Simulation summary

DFT-r2SCAN run on rhombohedral MoCu3O3F3 (R3) finished: highest polar LO phonon frequency = 751 cm^-1
r2SCAN and HSE06 run on orthorhombic Ru2BaO6 (Pbam) finished: highest polar LO phonon frequency = 816 cm^-1
r2SCAN and HSE06 run on monoclinic PdBaF5 (C2/c) finished: highest polar LO phonon frequency = 609 cm^-1
DFT-r2SCAN run on triclinic Sn3In4O12 (P1) finished: highest polar LO phonon frequency = 716 cm^-1
DFT-r2SCAN run on LaZn2PN4 (I-42m) finished: highest polar LO phonon frequency = 954 cm^-1
r2SCAN and r2SCAN+rVV10 run on orthorhombic Sc2SrSe4 (Cmcm) finished: highest polar LO phonon frequency = 311 cm^-1
r2SCAN and r2SCAN+rVV10 run on InTe (P-6m2) finished: highest polar LO phonon frequency = 167 cm^-1
DFT-r2SCAN run on triclinic Y4Se7S (P1) finished: highest polar LO phonon frequency = 262 cm^-1
r2SCAN and r2SCAN+rVV10 run on monoclinic Al2InAs3 (Cc) finished: highest polar LO phonon frequency = 384 cm^-1
DFT-r2SCAN run on tetragonal VInO4 (I41/amd) finished: highest polar LO phonon frequency = 953 cm^-1
DFT-r2SCAN run on rhombohedral β-CuSCN finished: highest polar LO phonon frequency = 2207 cm^-1
DFT-r2SCAN run on monoclinic Mg2BN2Br (C2/c) finished: highest polar LO phonon frequency = 1832 cm^-1